Simulation summary

Q: What does ωB97M-V/SMD//B3LYP-D4 give for GeH(GeH$_3$)$_2$-H oxidation at the Ge-H bond (Ge cluster model, oxidant: ClO⁻, solvent: water) (3 further explicit waters, etchant at 1 mol/L, one-step oxidation) (remark: this method missed its lab check)?
A: The electronic energy of the entrance-channel complex relative to the separated-reactant asymptote is -25.8 kJ mol⁻¹, the electronic energy of the transition state relative to the separated reactants (Ge-O forms, H-O forms, Ge-H breaks and O-Cl breaks) is 66.2 kJ/mol and the product complex (PC) electronic energy relative to infinitely separated reactants is -392.4 kJ mol⁻¹.